DFT results

formula; symmetry; functional; minimum optical phonon frequency ω_min at the Γ point (imaginary modes negative) [cm⁻¹]
MgPd2Ag6; C2/m, No. 12; MACE-MPA-0 (machine-learned potential); 82.78